Calculations on Mn3Fe3SiP2 (No. 189) with DFT (PBE) yield an atomic volume of 11.8 Å3/atom.